DFT results

crystal	symmetry	method	result
AlMgPd	P4/nmm	r2SCAN	width of the hyperbolic range of photon energy 0.00 eV; chroma C* 8; lightness L* 91; redness a* -1; yellowness b* 8; least plasma energy over polarisations 6.07 eV
ITe4ThY	Amm2	r2SCAN+rVV10	width of the hyperbolic range of photon energy 1.02 eV; chroma C* 3; lightness L* 60; redness a* -3; yellowness b* -1; least plasma energy over polarisations 0.10 eV
BaBi2Pd	P4/nmm	r2SCAN+rVV10	width of the hyperbolic range of photon energy 0.08 eV; chroma C* 18; lightness L* 71; redness a* 5; yellowness b* 18; least plasma energy over polarisations 1.28 eV
AgPd5Se	P4/mmm	r2SCAN	width of the hyperbolic range of photon energy 0.00 eV; chroma C* 3; lightness L* 80; redness a* 3; yellowness b* 0.00; least plasma energy over polarisations 4.22 eV
AuSi3Sr	I4mm	r2SCAN	width of the hyperbolic range of photon energy 0.06 eV; chroma C* 2; lightness L* 78; redness a* -2; yellowness b* 0.00; least plasma energy over polarisations 2.56 eV
Z phase (CrNNb)	-	r2SCAN+rVV10	width of the hyperbolic range of photon energy 0.18 eV; chroma C* 2; lightness L* 76; redness a* 0.00; yellowness b* -2; least plasma energy over polarisations 0.90 eV
Lu5PtTe4	I4/m	r2SCAN+rVV10	width of the hyperbolic range of photon energy 0.00 eV; chroma C* 2; lightness L* 65; redness a* -1; yellowness b* -2; least plasma energy over polarisations 1.89 eV
Mg5Pd	P4/mmm	r2SCAN	width of the hyperbolic range of photon energy 0.00 eV; chroma C* 2; lightness L* 95; redness a* 1; yellowness b* 2; least plasma energy over polarisations 6.40 eV
Nd3InC	Pm-3m	r2SCAN	width of the hyperbolic range of photon energy 0.00 eV; chroma C* 4; lightness L* 76; redness a* 0.00; yellowness b* -4; least plasma energy over polarisations 1.59 eV
Al4Li9Sn5	P-3m1	r2SCAN	width of the hyperbolic range of photon energy 0.00 eV; chroma C* 7; lightness L* 81; redness a* -3; yellowness b* -6; least plasma energy over polarisations 3.36 eV
Cu4InMg	F-43m	r2SCAN	width of the hyperbolic range of photon energy 0.00 eV; chroma C* 2; lightness L* 85; redness a* -1; yellowness b* -1; least plasma energy over polarisations 6.89 eV
MgPt2V	P4/mmm	r2SCAN	width of the hyperbolic range of photon energy 0.00 eV; chroma C* 3; lightness L* 82; redness a* -2; yellowness b* 2; least plasma energy over polarisations 3.10 eV
MgNiSn	F-43m	r2SCAN	width of the hyperbolic range of photon energy 0.00 eV; chroma C* 13; lightness L* 77; redness a* 4; yellowness b* 12; least plasma energy over polarisations 7.04 eV
AlBMg	F-43m	r2SCAN	width of the hyperbolic range of photon energy 0.00 eV; chroma C* 7; lightness L* 68; redness a* 1; yellowness b* -7; share of sunlight that a flat surface absorbs 64 %
Na2Li2Au	P4/nmm	r2SCAN	width of the hyperbolic range of photon energy 0.00 eV; chroma C* 5; lightness L* 94; redness a* -1; yellowness b* 5; least plasma energy over polarisations 5.43 eV
CdIr2O6Pd	Cmmm	r2SCAN	width of the hyperbolic range of photon energy 0.10 eV; chroma C* 6; lightness L* 59; redness a* -3; yellowness b* -5; least plasma energy over polarisations 0.79 eV
NaNi2Ti	Fm-3m	r2SCAN	width of the hyperbolic range of photon energy 0.00 eV; chroma C* 7; lightness L* 76; redness a* 0.00; yellowness b* -7; least plasma energy over polarisations 5.34 eV
C6Ca2P	P-3m1	r2SCAN+rVV10	width of the hyperbolic range of photon energy 0.93 eV; chroma C* 12; lightness L* 45; redness a* 10; yellowness b* -7; least plasma energy over polarisations 1.57 eV
KLi2Pd2	P4/nmm	r2SCAN	width of the hyperbolic range of photon energy 0.00 eV; chroma C* 4; lightness L* 76; redness a* 0.00; yellowness b* 4; least plasma energy over polarisations 3.78 eV
LiScSi	P-62m	r2SCAN	width of the hyperbolic range of photon energy 0.00 eV; chroma C* 3; lightness L* 78; redness a* 1; yellowness b* -2; least plasma energy over polarisations 1.35 eV
AgPPt5	P4/mmm	r2SCAN	width of the hyperbolic range of photon energy 0.00 eV; chroma C* 7; lightness L* 84; redness a* 0.00; yellowness b* 7; least plasma energy over polarisations 5.40 eV
Cd2Pd2Sr	I4/mmm	r2SCAN	width of the hyperbolic range of photon energy 0.00 eV; chroma C* 8; lightness L* 82; redness a* 1; yellowness b* 8; least plasma energy over polarisations 4.34 eV
ThCTe	C2/m	r2SCAN	width of the hyperbolic range of photon energy 0.34 eV; chroma C* 13; lightness L* 56; redness a* 3; yellowness b* -13; least plasma energy over polarisations 1.20 eV
Ca3Al2Si4	P-62m	r2SCAN	width of the hyperbolic range of photon energy 0.00 eV; chroma C* 17; lightness L* 61; redness a* 10; yellowness b* -14; least plasma energy over polarisations 3.08 eV